{"compound": "Pb3WO6", "space_group": "C2/m", "method": "HSE06", "Pb–neighbour distance averaged over the 5 closest atoms [Å]": 2.556}